Computed values

Crystal; Space group; Method; Result
GaAuLa₂; Amm2; r²SCAN; "La 5d contribution to N(EF) in states per eV per La atom 0.89; La 4f contribution to N(EF) in states per eV per La atom 0.10; Au 5d contribution to N(EF) in states per eV per Au atom 0.069; Ga 4s contribution to N(EF) in states per eV per Ga atom 0.017; Ga 4p contribution to N(EF) in states per eV per Ga atom 0.74"
C5H9NO3S; P-1; r2SCAN+rVV10; "avg. Bader vol. (C) 8.2 Å3; avg. Bader vol. (H) 5.9 Å3; avg. Bader vol. (O) 15.3 Å3; avg. Bader vol. (N) 12.0 Å3; avg. Bader vol. (S) 24.2 Å3"
Ta5NbC6; C2/m; r²SCAN; "unscreened plasma frequency 7.12 eV; Fermi velocity vF (rms) 8.69 ×10⁵ m/s; ρ·λ 8.70 ×10⁻¹⁶ Ω m²; min. plasma freq. 7.01 eV; max. plasma freq. 7.26 eV; ρλ along the most favorable axis 8.36 ×10⁻¹⁶ Ω m²"
Sr2EuTl3; P4/mmm; r²SCAN; "unscreened plasma frequency 4.53 eV; Fermi velocity vF (rms) 6.64 ×10⁵ m/s; ρ·λ 16.8 ×10⁻¹⁶ Ω m²; min. plasma freq. 4.35 eV; max. plasma freq. 4.61 eV; ρλ along the most favorable axis 16.7 ×10⁻¹⁶ Ω m²"
Mg₃Rb₂GeAs₄; C222; r2SCAN+rVV10; "hole effective mass along [010] 0.47 m_e; mh* along a 0.99 m_e; hole mass parallel to the c-axis 1.4 m_e"
CuPtRh₂; R3m; r²SCAN; "Vzz(Cu) -1.75 ×10²¹ V/m²; electric field gradient asymmetry η at the copper nucleus 0.00; abs(CQ) for Cu 9.30 MHz; maximum copper nuclear quadrupole resonance (NQR) frequency 4.65 MHz"
In₃AgY₃Ge₂; P6̄2m; r²SCAN; "color coordinate L* 78; CIELAB red-green coordinate a* -1; CIELAB b* (+ yellow, − blue) -3; chroma C* 3"
MoNb₂O₆; C2/m; r2SCAN+U; electron effective mass 2.50 m_e
Sr3Pd2Al4; C2/m; r²SCAN; "stiffness coefficient c11 70.5 GPa; stiffness coefficient c12 30.6 GPa; stiffness coefficient c13 35.3 GPa; stiffness coefficient c22 90.0 GPa; stiffness coefficient c23 37.8 GPa; stiffness coefficient c33 77.8 GPa"
Al₂Fe₂YB; P4/mmm; r²SCAN; "R(450 nm) 40 %; R(550 nm) 43 %; R(633 nm) 44 %; R(650 nm) 45 %"
VC10N2H8F3; I222; r2SCAN+rVV10 shifted to the HSE06 gap; "na(589 nm) 1.56; refractive index n along [010] at λ = 589 nm 1.83; nc(589 nm) 2.19"
ZrHf₅N₆; C2/m; r²SCAN; bulk modulus B 278 GPa
SnKCs₂F₈; P2/m; r²SCAN; "distance to the convex hull 74 meV atom⁻¹; atomization energy per atom 3.74 eV atom⁻¹; crystal density 3.76 g/cc; DFT+SOC formation energy -2.698 eV atom⁻¹"
Ti₃TeI₄Br₃; P3m1; HSE06; "calculated Eg (direct) 2.13 eV; calculated Eg^SOC 1.92 eV"
Am₂O₂I; C2/m; r²SCAN; "Am 6d contribution to N(EF) in states per eV per Am atom 0.048; Am 5f contribution to N(EF) in states per eV per Am atom 0.88; O 2p contribution to N(EF) in states per eV per O atom 0.066; I 5p contribution to N(EF) in states per eV per I atom 0.024"
Tl6MoO12; R-3; r²SCAN; splitting of the top two valence bands 0.00 eV